First-principles data

Within PBEsol, YRu3Si2 (space group P6/mmm) (-3% biaxial strain in the (0001) plane, other dimensions held) is found to have an average nearest-neighbor distance ⟨dNN⟩ of 2.489 Å, a smallest first-neighbour distance of silicon of 2.372 Å and a maximum distance from Si to its first-shell neighbors of 2.372 Å.
Within MACE-MPA-0+D3(BJ) (machine-learned potential), Be3Cd2Zn2S7 (space group #160) (remark: without LO-TO splitting) is found to have an ω_max(Γ) of 605 cm-1.
Ba3HfZr2O9 (space group #65) was studied in SevenNet-l3i5 (machine-learned potential) (remark: without LO-TO splitting), where its ω_max(Γ) equals 735 cm-1.
Ru7Ag3 (space group #187) was studied in PBEsol, where its N(E) within ~0.2 eV of EF equals 0.685 states/eV per atom.
Within PBEsol, ordered CdSe0.5S0.5 (space group #186) (remark: without LO-TO splitting) is found to have an ω_max(Γ) of 287 cm-1.
La4B2N5 (space group #12) was studied in r²SCAN+D4, where its N(E) within ~0.4 eV of EF equals 0.111 states/eV per atom.
ordered Hf0.25Zr0.25Ti0.5Si (space group #47) was studied in r²SCAN+rVV10, where its computed E_gap equals 0.00 eV.
Ag4PdCuSn2 (space group #6) was studied in r2SCAN, where its computed E_gap equals 0.00 eV.
In2PBi (space group #160) (-0.8% [11-20] uniaxial strain) was studied in PBEsol, where its V/N equals 31.2 Å^3/atom.
WTiV2Si4 (space group #25) (-2.25% biaxial strain in (100), no Poisson relaxation) was studied in PBEsol, where its N(E) within ~0.2 eV of EF equals 0.454 states/eV per atom and its half-trace of the in-plane stress tensor (compression negative) equals -10.16 GPa.
Within PBEsol, a sheet of GeSb2Te4 (+1.5% biaxial strain in its plane) is found to have an energy relative to the unstrained structure of 3.304 meV atom⁻¹ and a mean in-plane 2D stress (positive = tensile) of 1.615 N/m.
Mo3ReS4Se4 (space group P-6m2) (+1% biaxial strain in the (0001) plane) was studied in PBE+D3(BJ), where its strain component in the direction normal to (0001) equals -0.354 %.
NaScAl4 (space group Pm) was studied in PBE, where its N(E) within ~0.2 eV of EF equals 0.489 states/eV per atom.
Within PBE, SrAg2As2 (space group #139) (in the SrNi2As2 lattice) is found to have a N(E) within ~0.2 eV of EF of 0.370 states/eV per atom.
spinel magnesium orthosilicate was studied in MACE-MPA-0 (machine-learned potential), where its min. optical phonon freq. at Γ (imag. as negative) equals 191.5 cm-1.
2H-tin(IV) sulfide (space group #164) ((0001) in-plane biaxial strain of -0.8%) was studied in PBE+D3(BJ), where its strain component in the direction normal to (0001) equals 0.691 %.
LaCuOSe (lanthanum copper oxyselenide) (space group #129) (+2% biaxial strain in (110), no Poisson relaxation) was studied in PBE, where its energy relative to the unstrained structure equals 6.369 meV atom⁻¹.
Within BLYP, Pb2SnNbO6 (space group #123) is found to have a N(E) within ~0.2 eV of EF of 0.390 states/eV per atom.
Within PBEsol, Pt4Pd2GeSi2 (space group Immm) (+1.5% uniaxial strain along [010]) is found to have a V/N of 15.6 Å^3/atom.
Within MACE-MPA-0 (machine-learned potential), CdSnO3 (cadmium metastannate) (space group #12) is found to have a V/N of 14.1 Å^3/atom.
In4Se3S (space group P3m1) was studied in r²SCAN+D4 (remark: doubtful: it includes the strain energy of another functional's geometry), where its ΔEf equals -0.68 eV/atom.
cubic perovskite barium ruthenate was studied in PBE (remark: doubtful), where its largest local magnetic moment (spin contribution) equals 1.320 μB.
A sheet of Mg2H2O3 was studied in PBEsol, where its ionization potential (IP) equals 3.75 eV.
PbZn2SeTe2 (space group #8) was studied in r2SCAN, where its mean distance between the zinc site and the 4 closest atoms equals 2.627 Å.